Formula, Symmetry, System, Method, Remark, Result
In7Pb5, Pmm2, +2.25% biaxial strain in the (001) plane, WC, -, mean density of states in a window of roughly ±0.4 eV centred on E_F 0.492 states/eV per atom
Mo4Cr3WMn4Mg4, P-43m, -, AM05, doubtful, mean density of states in a window of roughly ±0.4 eV centred on E_F 0.742 states/eV per atom; spin polarization around the Fermi energy -40.22 %; maximum atom-resolved spin moment 2.002 Bohr magnetons
Ni8Zn5HgGe2, Cmmm, +2.4% biaxial strain in the (001) plane, DFT (r2SCAN), -, mean density of states in a window of roughly ±0.4 eV centred on E_F 0.466 states/eV per atom; energy relative to the unstrained structure 4.254 meV/atom; mean in-plane stress σ_∥ (positive = tensile) 3.258 GPa
Fe9Al8In4, "P1, #1", +1.5% biaxial strain parallel to (100), DFT (r2SCAN), -, mean density of states in a window of roughly ±0.4 eV centred on E_F 0.416 states/eV per atom; spin polarization around the Fermi energy -38.84 %; maximum atom-resolved spin moment 2.631 Bohr magnetons; energy relative to the unstrained structure 4.746 meV/atom; mean in-plane stress σ_∥ (positive = tensile) 3.205 GPa